DFT results

Sc4GeTe3 [Cmmm], (010) surface, ending in Sc2GeTe over Sc and, on the other side, ending in Sc over 2 Te / DFT-r2SCAN / mean specific surface energy 0.53 J/m2 / mean direction-averaged surface stress (tensile positive) 1.6 N/m
CaPdAgGe2 [I-4m2], (101) face, top layer Ca, then Pd and, on the other side, top layer Ag, then Ge / DFT-r2SCAN / mean specific surface energy 0.96 J/m2 / mean direction-averaged surface stress (tensile positive) 0.8 N/m
Y4Se2S [R-3m], (10-11) face, top layer Se, then Y and S and, on the other side, top layer Y, then Se and Y / r2SCAN+rVV10 / mean specific surface energy 1.17 J/m2 / mean direction-averaged surface stress (tensile positive) 0.8 N/m
CaPdAl [Pbcm], (001) face, top layer Al, then CaPd and, on the other side, top layer CaPd, then Al / DFT-r2SCAN / mean specific surface energy 1.13 J/m2 / mean direction-averaged surface stress (tensile positive) 0.8 N/m
Hf5NiSn3 [P63/mcm], (0001) face, top layer Hf3Sn3, then Hf2Ni and, on the other side, top layer Hf2Ni, then Hf3Sn3 / DFT-r2SCAN / mean specific surface energy 1.64 J/m2 / mean direction-averaged surface stress (tensile positive) 1.2 N/m
Pd5Te [C2/m], (20-1) face, top layer Pd2Te, then Pd and, on the other side, top layer Pd, then Pd and Pd / DFT-r2SCAN / mean specific surface energy 1.14 J/m2 / mean direction-averaged surface stress (tensile positive) 2.1 N/m
C40 TaSi2 [P6422], (10-11) face, top layer Si, then TaSi and, on the other side, top layer 2 Si, then Si / DFT-r2SCAN / mean specific surface energy 2.21 J/m2 / mean direction-averaged surface stress (tensile positive) 2.1 N/m
Ni5Zn2Al [I4/mmm], (001) face, top layer 2 Zn, then 2 Ni and, on the other side, top layer 2 Ni, then NiAl / DFT-r2SCAN / mean specific surface energy 2.11 J/m2 / mean direction-averaged surface stress (tensile positive) 2.3 N/m
Y2Mg17 [R-3m], (10-11) face, top layer Mg, then 2 Mg, Y, 2 Mg, Mg and Mg and, on the other side, top layer 2 Mg, then Y, 2 Mg, Mg and Mg / DFT-r2SCAN / mean specific surface energy 0.82 J/m2 / mean direction-averaged surface stress (tensile positive) 0.5 N/m
TaW [Cm], (001) face, top layer Ta, then Ta and W and, on the other side, top layer W, then Ta and W / DFT-r2SCAN / mean specific surface energy 3.41 J/m2 / mean direction-averaged surface stress (tensile positive) 2.9 N/m
Ba2Ti6O13 [C2/m], (100) face, top layer O, then Ba and, on the other side, top layer Ba, then O / r2SCAN+U / mean specific surface energy 1.00 J/m2 / E_SS − E_V (filled surface states) 0.40 eV / mean direction-averaged surface stress (tensile positive) 0.5 N/m
zinc-blende Sn0.5Ge0.5, (111) face, top layer Ge, then Sn and, on the other side, top layer Sn, then Ge / DFT-r2SCAN / mean specific surface energy 1.02 J/m2 / mean direction-averaged surface stress (tensile positive) -0.1 N/m